Computed values

| Compound | Symmetry | Functional | Density of states within about 0.4 eV of the Fermi level [states/eV per atom] | Spin polarisation near the Fermi level [%] | Largest spin moment on one atom [μB] |
|---|---|---|---|---|---|
| triclinic FeCo3Ni2 | P-1, triclinic | PBEsol | 1.070 | -53.48 | 2.608 |